Calculated properties

substitutional Si on the Zr site in amorphous Ni50Zr50, sample mean, one value per site / RPBE on r²SCAN geometries (remark: the same calculation in r2SCAN missed its lab check; a learned potential made the glass; some hops differ from the host atom's; only 1 site gave a value; sites were chosen for an easy hop of the host's atom) / activation energy offset from zirconium self-diffusion by vacancy hopping (migration energy difference minus vacancy binding energy): 0.24 eV